Calculated properties

hybrid DFT (HSE06) gives a zirconium dopant on a hafnium site in Ag3HfS4 (P-43m) (on 1 of 4 sublattice sites) a density of states within about 0.4 eV of the Fermi energy of 0.604 states/eV per atom.
r2SCAN+D3(BJ)-ATM predicts that Bi substituting for Ge (site 2 of 2) in La5Ge2Te (Fmmm) (1 in 8) has a density of states within about 0.4 eV of the Fermi energy of 1.084 states/eV per atom.
DFT-PBEsol predicts that a neutral vacant nitrogen site (next to 1 Al and 5 Ta) in AlMoTa2N2 (P4/nmm) (supercell size: 48 atoms, reference: pure elements) (remark: doubtful) has an E_form of 1.91 eV.
DFT (r2SCAN) gives a (100)-oriented slab of InAg (about 13 Å thick, orientation given in the ordered crystal's axes, with bismuth in place of the outermost indium) a work function Φ of 4.22 eV.
DFT-PBEsol gives a (11-20)-oriented MnTlAsI6 surface (P312) (7.3 Å slab) an electron affinity χ of 4.11 eV.
MS1 predicts that Sn3Ge5Te8 (Cm) (remark: doubtful: it includes the strain energy of another functional's geometry) has a mixing enthalpy with respect to Pnma SnTe and Pnma GeTe of 48.53 meV per atom.
hybrid DFT (HSE06) predicts that an antimony dopant on a tin site in ζ-Sn3Cu10 (P63/m) (on 1 of 6 sublattice sites) has a density of states within about 0.4 eV of the Fermi energy of 0.174 states/eV per atom.
WC gives a (11-20)-oriented MgGeSb2 surface (P3m1) (8.9 Å slab) (remark: doubtful: it includes the strain energy of another functional's geometry) a surface energy σ of 0.27 J m-2.
DFT-PBEsol predicts that the (010) surface of TaNb3As2P2 (Cm) (6.8 Å film) has a work function Φ of 4.72 eV.
hybrid DFT (HSE06) gives anhydrous magnesium oxalate (P21/c) a unit cell dimension a of 5.376 Å, a cell length b of 5.106 Å and a lattice parameter c of 6.069 Å.
PBEsol+D3 gives the (010) surface of GaO (Immm) (6.0 Å film) a calculated Eg of 1.98 eV.
DFT-PBEsol predicts that Mg3Cd3Se5Te (Cm) has an atomic volume of 28.2 Å³ per atom.